DFT results

At the ωB97M-V//r²SCAN+rVV10 level, the reaction La(acac)* + F* + Hacac(g) → La(acac)2* + HF(g) at a top La atom (originally bonded to 9 F) on LaF3(0001) (1.33 nm² cell) (remark: not checked against measurements; a state may be metastable) shows a reaction energy for uptake of the ligand of -0.02 eV.
According to B2GP-PLYP-D3(BJ)//ωB97X-D3(BJ), the gas-phase dissociation Ga(NEt2) → Ga + NEt2 (remark: not checked against measurements) has a bond dissociation energy at 0 K of 3.19 eV.
According to PBEsol + transition-state theory with r²SCAN vibrations, the V adatom on Al-terminated D022 Al3V(101) (ideal cut, lowest-energy termination) (remark: the same calculation in r2SCAN missed its lab check on pure metals' adatoms; its lowest form is V on Al's site plus Al adatom; uses lower magnetic states in which it wasn't relaxed; this ideal face wouldn't be stable in equilibrium) has a decimal logarithm of the defect diffusivity in cm²/s for surface migration along [010] at 300 °C of -14.7, a log10 of the surface mass-transport diffusivity δD (cm³/s) at 100 °C along [010], stoichiometric crystal of -32.8, a log10 of the surface mass-transport diffusivity δD (cm³/s) at 300 °C along [010], stoichiometric crystal of -24.9 and a log10 of the surface mass-transport diffusivity δD (cm³/s) at 400 °C along [010], stoichiometric crystal of -22.7.
At the HSE06 on r²SCAN+rVV10 geometries level, Sc substituting for Al at the 180° domain wall on (21-30) in wurtzite AlN (stepped IDB* (a kink each 2½ cells), propagating through movement of those kinks, net defect charge 0, one defect in each 123 Å² of wall) (remark: not checked against measurements) shows a defect-to-DW binding energy (positive means attraction) of 0.083 eV and an absolute energy difference between the two domains of 0.000 eV.